First-principles data

HfCd₂O₄ (Cmmm)
functional: r²SCAN
crystallographic density D_x: 8.052 g cm⁻³
mean nearest-neighbour distance: 2.092 angstrom
unit-cell parameter a: 5.765 angstrom
lattice parameter b: 10.15 angstrom
lattice parameter c: 3.295 angstrom
average nearest-neighbor distance around Cd (CN = 4): 2.200 angstrom

SrZnSi (P63/mmc)
functional: GGA-PBEsol
volume per atom: 23.1 A^3/atom

InTl₃Ba₄Sb₄ (Cm)
functional: r2SCAN+D4
calculated minimum direct band gap: 1.150 eV

Al₂GaBAs₄ (P3m1)
functional: HSE
crystallographic density D_x: 4.376 g cm⁻³
mean nearest-neighbour distance: 2.312 angstrom
unit-cell parameter a: 3.849 angstrom
lattice parameter c: 12.84 angstrom
average distance from the As site to its first coordination shell: 2.370 angstrom

GaAlPt₅ (P4/mmm)
functional: GGA-PBEsol
enthalpy of formation: -0.53 eV per atom

CuAuV2O6 (R3)
functional: GGA-PBEsol
remark: doubtful: it relaxed to a cell whose proportions differ from the given one's by over 8%
enthalpy of formation: -1.55 eV per atom

Pd9Cd2In (P-3m1)
functional: PET-MAD-S 1.6 (machine-learned potential)
volume per atom: 15.9 A^3/atom

Al₂AuPt₃Mg₄ (C2)
functional: r²SCAN
crystallographic density D_x: 8.776 g cm⁻³
mean nearest-neighbour distance: 2.590 angstrom
unit-cell parameter a: 8.896 angstrom
lattice parameter b: 5.491 angstrom
lattice parameter c: 8.165 angstrom
conventional-cell β: 117.7 °

YAlF6 (Fm-3m)
functional: HSE06+BSE
E_B of the lowest-lying direct exciton: 2.309 eV
excitation energy of the lowest-lying bright excitonic state: 8.074 eV
refractive index n at 589 nm with electron-hole interaction: 1.451

Nb₂CSb (P6₃/mmc), on the lattice of Hf2CSb
functional: GGA-PBEsol
lowest optical-branch frequency at the BZ center (negative for an imaginary mode): 47.58 cm-1

Zr₃GeO₈ (P4̄3m)
functional: MACE-MPA-0 (machine-learned potential)
lowest optical-branch frequency at the BZ center (negative for an imaginary mode): 120.4 cm-1

L12 Ni3Fe (Pm-3m)
functional: EAM (force field)
lowest optical-branch frequency at the BZ center (negative for an imaginary mode): 209.2 cm-1

Si₃Ge₂Sn (I4̄m2), -1.2% uniaxial strain along [001]
functional: PBEsol on HSE06 bands + SOC
orientation-averaged mobility of holes at room temperature: 3610 cm²/(V s)
hole mobility along the stress direction at room temperature: 3316 cm²/(V s)
300 K mobility of holes averaged over directions perpendicular to the stress: 3757 cm²/(V s)

Zr₂Sc₈CdMg (I4/mmm), +1.6% biaxial strain in the (110) plane, other dimensions held
functional: HSE
average DOS within approximately ±0.4 eV of the Fermi level: 1.059 states/eV per atom
E_strain: 5.860 meV per atom
average in-plane normal stress (+ tensile, − compressive): 2.324 GPa

Fe₄Y₂Si₃Ge (Amm2), +2.4% biaxial strain in the (001) plane, other dimensions held
functional: PET-OMat-S (machine-learned potential)
lowest optical-branch frequency at the BZ center (negative for an imaginary mode): 103.5 cm-1

La₃O₄At (P4/mmm)
functional: r²SCAN
enthalpy of formation: -3.46 eV per atom

sudovikovite (PtSe₂)
functional: HSE06+D3(BJ)
remark: doubtful: it relaxed to a cell whose proportions differ from the given one's by over 8%
calculated bandgap energy: 0.00 eV
measured: PtSe2 (1T, P-3m1): band gap = 0.62 eV (film, bilayer, scanning tunneling spectroscopy)

SrCAs2 (R-3m)
functional: GGA-PBEsol
lowest optical-branch frequency at the BZ center (negative for an imaginary mode): 72.23 cm-1

SnMo₃Ti₃Ge (R3)
functional: r²SCAN
crystallographic density D_x: 8.019 g cm⁻³
mean nearest-neighbour distance: 2.542 angstrom
unit-cell parameter a: 7.167 angstrom
lattice parameter c: 8.699 angstrom
avg. NN distance at the Ti site (14 neighbors): 2.943 angstrom

γ''-Ni₃Nb (I4/mmm)
functional: r²SCAN
average DOS within approximately ±0.2 eV of the Fermi level: 0.396 states/eV per atom
average electron speed at the Fermi level: 4.212 10⁵ m/s

Ga₂Ca₃O₆ (I4/mmm), at 6 GPa
functional: r²SCAN
volume per atom: 11.7 A^3/atom

AuNbTi (P4/nmm)
functional: r²SCAN
remark: without LO-TO splitting
highest phonon wavenumber at q = 0 (without LO–TO splitting): 247 cm-1

Ir₃LuB₂ (P6/mmm)
functional: HSE
enthalpy of formation: -0.82 eV per atom

HfSn2S5Se (Cm), -4.5% uniaxial strain along [001]
functional: r2SCAN+D3(BJ)
lowest optical-branch frequency at the BZ center (negative for an imaginary mode): 39.54 cm-1

Mn₄TiSc (F4̄3m), -1% biaxial strain in the (111) plane
functional: PET-OMat-S (machine-learned potential)
E_strain: 1.454 meV per atom
average in-plane normal stress (+ tensile, − compressive): -1.883 GPa

Pt₂PdBaO₆ (Cmmm)
functional: HSE
remark: doubtful
calculated bandgap energy: 1.03 eV

Y₆C₃SeS₂ (C2/m)
functional: HISS
calculated bandgap energy: 0.76 eV

ZrNa₂Cl₆ (R3̄)
functional: HSE06+D3
remark: without LO-TO splitting
highest phonon wavenumber at q = 0 (without LO–TO splitting): 320 cm-1

Cu₃Mg₂Si (R3̄m)
functional: GGA-PBEsol
remark: without LO-TO splitting
highest phonon wavenumber at q = 0 (without LO–TO splitting): 385 cm-1

CoRuZrSc (F4̄3m)
functional: r2SCAN+rVV10
remark: doubtful: a missing or small moment may come from starting with too little spin, or none
average DOS within approximately ±0.2 eV of the Fermi level: 0.427 states/eV per atom
average electron speed at the Fermi level: 3.561 10⁵ m/s

AlInSc₂N₄ (Cmmm)
functional: GGA-PBEsol
calculated minimum direct band gap: 0.859 eV

AlN (R3m), at 7.5 GPa
functional: GGA-PBEsol
lowest optical-branch frequency at the BZ center (negative for an imaginary mode): 135.9 cm-1
mean κ_lat (T = 300 K): 245.9 W/(m K)
κ_L perpendicular to c at room temperature: 270.6 W/(m K)
lattice thermal conductivity (κ_xx + κ_yy + κ_zz)/3 at room temperature with one isotope per element: 246.2 W/(m K)
measured: AlN (P63mc) at ambient pressure: thermal conductivity = 170 W/(m K) (manufacturer's data); AlN (hexagonal, P63mc) at ambient pressure: thermal conductivity = 285 W/(m K)